{"formula": "MnNbC2(10-10) surface", "sg": "#194", "case": "7.3 Å film", "xc": "DFT-PBEsol", "remark": "doubtful", "mean distance to the nearest neighbour [Å]": 2.010, "distance between the film's outermost nuclei [Å]": 6.022, "shortest distance between two atoms [Å]": 1.950}
{"formula": "B19 WIr(100) surface", "case": "8.9 Å film", "xc": "DFT-r2SCAN", "mean distance to the nearest neighbour [Å]": 2.631, "distance between the film's outermost nuclei [Å]": 6.622, "shortest distance between two atoms [Å]": 2.623}
{"formula": "chalcopyrite CdGeAs2(110) surface", "sg": "#122", "case": "4.2 Å film", "xc": "DFT-r2SCAN", "mean distance to the nearest neighbour [Å]": 2.412, "distance between the film's outermost nuclei [Å]": 3.241, "shortest distance between two atoms [Å]": 2.342}
{"formula": "NiCu2(010) surface", "sg": "#71", "case": "3.6 Å film", "xc": "DFT-PBE", "mean distance to the nearest neighbour [Å]": 2.452, "distance between the film's outermost nuclei [Å]": 1.836, "shortest distance between two atoms [Å]": 2.452}
{"formula": "rutile-type WO2(100) surface", "case": "12.5 Å film", "xc": "DFT-PBE", "mean distance to the nearest neighbour [Å]": 1.944, "distance between the film's outermost nuclei [Å]": 12.57, "shortest distance between two atoms [Å]": 1.873}
{"formula": "zinc blende CuCl(110) surface", "case": "7.5 Å film", "xc": "DFT-PBEsol", "mean distance to the nearest neighbour [Å]": 2.228, "distance between the film's outermost nuclei [Å]": 6.110, "shortest distance between two atoms [Å]": 2.219}
{"formula": "AlTaO4", "sg": "C2/m", "case": "(001) surface, 6.1 Å film", "xc": "DFT-PBEsol", "mean distance to the nearest neighbour [Å]": 1.864, "distance between the film's outermost nuclei [Å]": 4.599, "shortest distance between two atoms [Å]": 1.795}
{"formula": "RuIr", "case": "(0001) film, about 9 Å thick ({0001} on the underlying hexagonal axes), with Rh for the outermost Ir", "xc": "DFT-PBEsol", "mean distance to the nearest neighbour [Å]": 2.601, "height between the outermost atoms [Å]": 6.252, "distance from a replaced site to the nearest atom of the rest of the film [Å]": 2.616}
{"formula": "marcasite-type NaO2(010) surface", "case": "8.3 Å film", "xc": "DFT-PBEsol", "mean distance to the nearest neighbour [Å]": 1.663, "distance between the film's outermost nuclei [Å]": 6.582, "shortest distance between two atoms [Å]": 1.333}
{"formula": "SrAu2(11-20) surface", "sg": "#191", "case": "12.0 Å film", "xc": "DFT-PBE", "mean distance to the nearest neighbour [Å]": 2.947, "distance between the film's outermost nuclei [Å]": 9.635, "shortest distance between two atoms [Å]": 2.731}
{"formula": "TaMoTe2Se2", "case": "two-dimensional crystal", "xc": "DFT-PBEsol", "mean distance to the nearest neighbour [Å]": 2.600, "height between the outermost atoms [Å]": 3.868, "lattice constant a [Å]": 3.337, "lattice constant b [Å]": 5.969, "mean distance from Te to its 3 nearest neighbours [Å]": 2.756, "mean distance from Se to its 3 nearest neighbours [Å]": 2.548}
{"formula": "Pt3Se2Te4", "sg": "Cm", "case": "(010) surface, 7.9 Å film", "xc": "DFT-PBE", "mean distance to the nearest neighbour [Å]": 2.559, "distance between the film's outermost nuclei [Å]": 6.282, "shortest distance between two atoms [Å]": 2.404}
{"formula": "Hf2NbTi2C5(010) surface", "sg": "#44", "case": "8.9 Å film", "xc": "DFT-PBEsol", "mean distance to the nearest neighbour [Å]": 2.164, "distance between the film's outermost nuclei [Å]": 6.851, "shortest distance between two atoms [Å]": 2.067}
{"formula": "GaAlNAs", "sg": "P3m1", "case": "(11-20) surface, 7.0 Å film", "xc": "DFT-PBEsol", "mean distance to the nearest neighbour [Å]": 2.013, "distance between the film's outermost nuclei [Å]": 6.692, "shortest distance between two atoms [Å]": 1.834}
{"formula": "BaNi2As2(001) surface", "sg": "#12", "case": "7.9 Å film", "xc": "DFT-PBE", "mean distance to the nearest neighbour [Å]": 2.513, "distance between the film's outermost nuclei [Å]": 6.749, "shortest distance between two atoms [Å]": 2.310}
{"formula": "WMoGeSi3(010) surface", "sg": "#38", "case": "9.2 Å film", "xc": "DFT-PBE", "mean distance to the nearest neighbour [Å]": 2.546, "distance between the film's outermost nuclei [Å]": 7.429, "shortest distance between two atoms [Å]": 2.510}
{"formula": "α-Fe(111) surface", "case": "4.0 Å film", "xc": "DFT-PBEsol", "mean distance to the nearest neighbour [Å]": 2.288, "distance between the film's outermost nuclei [Å]": 3.044, "shortest distance between two atoms [Å]": 2.260}
{"formula": "In2AlAs2Sb", "sg": "Imm2", "case": "(100) surface, 8.7 Å film", "xc": "DFT-PBE", "mean distance to the nearest neighbour [Å]": 2.603, "distance between the film's outermost nuclei [Å]": 7.160, "shortest distance between two atoms [Å]": 2.458}
{"formula": "ordered RuGe0.5Si0.5(100) surface", "sg": "#4", "case": "4.8 Å film", "xc": "DFT-PBE", "mean distance to the nearest neighbour [Å]": 2.435, "distance between the film's outermost nuclei [Å]": 3.378, "shortest distance between two atoms [Å]": 2.376}
{"formula": "InGaPSb(11-20) surface", "sg": "#160", "case": "8.6 Å film", "xc": "DFT-PBE", "mean distance to the nearest neighbour [Å]": 2.532, "distance between the film's outermost nuclei [Å]": 7.733, "shortest distance between two atoms [Å]": 2.399}
{"formula": "WTiO4(100) surface", "sg": "#119", "case": "3.9 Å film", "xc": "DFT-PBE", "mean distance to the nearest neighbour [Å]": 1.867, "distance between the film's outermost nuclei [Å]": 2.887, "shortest distance between two atoms [Å]": 1.789}
{"formula": "InAlTe3", "sg": "#8", "case": "two-dimensional crystal, 1 layer", "xc": "PBE+D3(BJ)", "mean distance to the nearest neighbour [Å]": 2.748, "height between the outermost atoms [Å]": 6.860, "lattice constant a [Å]": 4.122, "lattice constant b [Å]": 7.152}
{"formula": "γ-InSe", "case": "two-dimensional crystal, 2 layers", "xc": "PBE+D3(BJ)", "mean distance to the nearest neighbour [Å]": 2.662, "height between the outermost atoms [Å]": 13.70, "mean spacing of the layers [Å]": 8.321}
{"formula": "ScYN2", "case": "(11-20) film, about 8 Å thick, with Ga for the outermost Sc", "xc": "DFT-PBEsol", "mean distance to the nearest neighbour [Å]": 2.029, "height between the outermost atoms [Å]": 5.968, "distance from a replaced site to the nearest atom of the rest of the film [Å]": 1.894}